DFT results

Q: What does r2SCAN, against HSE06's band edges give for an interstitial H atom in CdZnTeSe (R3m)?
A: The donor transition level below the conduction band minimum is 0.36 eV, the acceptor charge transition level referenced to the VBM is 1.24 eV, the trap depth of the deepest defect level, relative to the nearest band edge is 0.36 eV and the defect formation energy of interstitial hydrogen in the +1 charge state for EF at the top of the valence band is 0.98 eV.

Q: What does a hydrogen-like model (on r2SCAN's band mass) give for an interstitial H atom in AgTaS3 (Pnma) (remark: a hydrogen-like estimate)?
A: The donor transition level below the conduction band minimum is 0.13 eV and the trap depth of the deepest defect level, relative to the nearest band edge is 0.13 eV.

Q: What does r2SCAN, against HSE06's band edges give for substitutional Ni on the Cu site in CuMgPS4 (I-4)?
A: The donor transition level below the conduction band minimum is 2.36 eV, the acceptor charge transition level referenced to the VBM is 2.24 eV, the trap depth of the deepest defect level, relative to the nearest band edge is 1.03 eV, the acceptor-related emission peak energy is 1.95 eV and the classical capture barrier is 3.21 eV.

Q: What does r2SCAN, against HSE06's band edges give for substitutional N on the O site in GeSi3O8 (P3_221)?
A: The donor transition level below the conduction band minimum is 6.78 eV, the depth of the deepest energy level introduced by nitrogen is 3.34 eV and the acceptor charge transition level referenced to the VBM is 3.63 eV.